Computed values

Calculations on BaSrZr2O6 (R3) with r2SCAN+D3(BJ) yield a volume of 15.5 Å³/atom.